Computed values

crystal	space group	theory	result
Ta2W2Ru	I4/mmm	r²SCAN	unscreened Drude plasma frequency ħω_p 4.77 eV; minimum unscreened plasma energy over polarizations 4.29 eV; position of the lowest plasmon resonance 15.83 eV; solar energy absorption of an opaque layer 40 %; daylight transmittance of a 10 nm film 14 %; hyperbolic window width 0.00 eV
Ti2IrPt5	Pbam	r²SCAN	unscreened Drude plasma frequency ħω_p 3.24 eV; minimum unscreened plasma energy over polarizations 3.07 eV; solar energy absorption of an opaque layer 39 %; daylight transmittance of a 10 nm film 9 %; hyperbolic window width 0.00 eV; absorptive part ε_2 of the interband dielectric function averaged from 800 to 2500 nm 36
Rh6AuIn5	Cmmm	r²SCAN	unscreened Drude plasma frequency ħω_p 4.03 eV; minimum unscreened plasma energy over polarizations 3.96 eV; position of the lowest plasmon resonance 12.26 eV; quasi-static Q_LSPR (−ε_1/ε_2) at 633 nm 0.03; solar energy absorption of an opaque layer 45 %; daylight transmittance of a 10 nm film 25 %
Hg3NbF6	P-31m	r2SCAN+rVV10	unscreened Drude plasma frequency ħω_p 5.80 eV; minimum unscreened plasma energy over polarizations 0.11 eV; position of the lowest plasmon resonance 3.96 eV; interband absorption onset energy 1.18 eV; transparency window width above the plasmon energy 2.27 eV; quasi-static Q_LSPR (−ε_1/ε_2) at 633 nm 6.1
Chevrel-phase TbMo6S8	-	r²SCAN	unscreened Drude plasma frequency ħω_p 1.47 eV; minimum unscreened plasma energy over polarizations 1.00 eV; position of the lowest plasmon resonance 21.62 eV; solar energy absorption of an opaque layer 60 %; daylight transmittance of a 10 nm film 25 %; hyperbolic window width 0.00 eV
Ir6Al2B	Fm-3m	r²SCAN	unscreened Drude plasma frequency ħω_p 4.56 eV; solar energy absorption of an opaque layer 43 %; daylight transmittance of a 10 nm film 19 %; absorptive part ε_2 of the interband dielectric function averaged from 800 to 2500 nm 30
Sc5Zn4Al	P4/mmm	r²SCAN	unscreened Drude plasma frequency ħω_p 3.91 eV; minimum unscreened plasma energy over polarizations 3.42 eV; position of the lowest plasmon resonance 13.61 eV; solar energy absorption of an opaque layer 47 %; daylight transmittance of a 10 nm film 26 %; hyperbolic window width 0.00 eV
Mg8Ga2Ge	C2/m	r²SCAN	unscreened Drude plasma frequency ħω_p 4.51 eV; minimum unscreened plasma energy over polarizations 4.23 eV; position of the lowest plasmon resonance 12.46 eV; quasi-static Q_LSPR (−ε_1/ε_2) at 633 nm 0.28; solar energy absorption of an opaque layer 32 %; daylight transmittance of a 10 nm film 12 %
Rh2Ir	Immm	r²SCAN	unscreened Drude plasma frequency ħω_p 8.51 eV; minimum unscreened plasma energy over polarizations 8.14 eV; position of the lowest plasmon resonance 9.01 eV; quasi-static Q_LSPR (−ε_1/ε_2) at 633 nm 0.92; solar energy absorption of an opaque layer 18 %; daylight transmittance of a 10 nm film 9 %
Sc2Cu3Ag	P4mm	r²SCAN	unscreened Drude plasma frequency ħω_p 4.22 eV; minimum unscreened plasma energy over polarizations 3.52 eV; position of the lowest plasmon resonance 11.90 eV; solar energy absorption of an opaque layer 49 %; daylight transmittance of a 10 nm film 26 %; hyperbolic window width 0.00 eV
Sc2Pt9Ag	P4/mmm	r²SCAN	unscreened Drude plasma frequency ħω_p 4.93 eV; minimum unscreened plasma energy over polarizations 3.99 eV; solar energy absorption of an opaque layer 35 %; daylight transmittance of a 10 nm film 11 %; hyperbolic window width 0.00 eV; absorptive part ε_2 of the interband dielectric function averaged from 800 to 2500 nm 43
TiMo3Ga2C2	P3m1	r²SCAN	unscreened Drude plasma frequency ħω_p 4.11 eV; minimum unscreened plasma energy over polarizations 1.44 eV; position of the lowest plasmon resonance 21.23 eV; solar energy absorption of an opaque layer 45 %; daylight transmittance of a 10 nm film 23 %; hyperbolic window width 0.16 eV
Ta4Co3	P6/mmm	r²SCAN	unscreened Drude plasma frequency ħω_p 3.49 eV; minimum unscreened plasma energy over polarizations 3.06 eV; position of the lowest plasmon resonance 21.66 eV; quasi-static Q_LSPR (−ε_1/ε_2) at 633 nm 0.02; solar energy absorption of an opaque layer 35 %; daylight transmittance of a 10 nm film 14 %
Nb2Cr3Ga	R-3m	r²SCAN	unscreened Drude plasma frequency ħω_p 4.24 eV; minimum unscreened plasma energy over polarizations 4.12 eV; position of the lowest plasmon resonance 20.69 eV; solar energy absorption of an opaque layer 37 %; daylight transmittance of a 10 nm film 13 %; hyperbolic window width 0.00 eV
MgPd2Al	Fm-3m	r²SCAN	unscreened Drude plasma frequency ħω_p 8.24 eV; position of the lowest plasmon resonance 15.83 eV; quasi-static Q_LSPR (−ε_1/ε_2) at 633 nm 2.5; solar energy absorption of an opaque layer 23 %; daylight transmittance of a 10 nm film 60 %; absorptive part ε_2 of the interband dielectric function averaged from 800 to 2500 nm 1.7
Sc2AlGe2	C2/m	r²SCAN	unscreened Drude plasma frequency ħω_p 2.92 eV; minimum unscreened plasma energy over polarizations 2.52 eV; position of the lowest plasmon resonance 16.11 eV; solar energy absorption of an opaque layer 46 %; daylight transmittance of a 10 nm film 22 %; hyperbolic window width 0.00 eV
Ca4Cu4Si3	Cmcm	r²SCAN	unscreened Drude plasma frequency ħω_p 2.69 eV; minimum unscreened plasma energy over polarizations 1.78 eV; position of the lowest plasmon resonance 13.18 eV; quasi-static Q_LSPR (−ε_1/ε_2) at 633 nm 0.01; solar energy absorption of an opaque layer 46 %; daylight transmittance of a 10 nm film 29 %
SrAu3Zn2	P6/mmm	r²SCAN	unscreened Drude plasma frequency ħω_p 6.85 eV; minimum unscreened plasma energy over polarizations 5.44 eV; quasi-static Q_LSPR (−ε_1/ε_2) at 633 nm 2.3; solar energy absorption of an opaque layer 21 %; daylight transmittance of a 10 nm film 50 %; hyperbolic window width 0.00 eV
Mg3GeN	Pm-3m	r²SCAN	unscreened Drude plasma frequency ħω_p 4.20 eV; position of the lowest plasmon resonance 14.98 eV; quasi-static Q_LSPR (−ε_1/ε_2) at 633 nm 0.31; solar energy absorption of an opaque layer 49 %; daylight transmittance of a 10 nm film 77 %; absorptive part ε_2 of the interband dielectric function averaged from 800 to 2500 nm 20
Mg4Au3As	R-3m	r²SCAN	unscreened Drude plasma frequency ħω_p 6.24 eV; minimum unscreened plasma energy over polarizations 6.18 eV; position of the lowest plasmon resonance 11.19 eV; quasi-static Q_LSPR (−ε_1/ε_2) at 633 nm 1.3; solar energy absorption of an opaque layer 24 %; daylight transmittance of a 10 nm film 27 %
SrCaTiNbO6	F-43m	r2SCAN+U	unscreened Drude plasma frequency ħω_p 3.56 eV; position of the lowest plasmon resonance 1.66 eV; transparency window width above the plasmon energy 2.81 eV; solar energy absorption of an opaque layer 58 %; daylight transmittance of a 10 nm film 96 %; absorptive part ε_2 of the interband dielectric function averaged from 800 to 2500 nm 0.16
Ba2Pd2Al	Fdd2	r²SCAN	unscreened Drude plasma frequency ħω_p 2.36 eV; minimum unscreened plasma energy over polarizations 1.97 eV; position of the lowest plasmon resonance 7.00 eV; quasi-static Q_LSPR (−ε_1/ε_2) at 633 nm 0.43; solar energy absorption of an opaque layer 45 %; daylight transmittance of a 10 nm film 41 %
AgZnAl2	P2/m	r²SCAN	unscreened Drude plasma frequency ħω_p 8.85 eV; minimum unscreened plasma energy over polarizations 7.38 eV; position of the lowest plasmon resonance 14.18 eV; quasi-static Q_LSPR (−ε_1/ε_2) at 633 nm 1.1; solar energy absorption of an opaque layer 19 %; daylight transmittance of a 10 nm film 17 %
Sr3Mg2Sn4	C2/m	r²SCAN	unscreened Drude plasma frequency ħω_p 2.26 eV; minimum unscreened plasma energy over polarizations 1.56 eV; position of the lowest plasmon resonance 11.54 eV; solar energy absorption of an opaque layer 53 %; daylight transmittance of a 10 nm film 21 %; hyperbolic window width 0.00 eV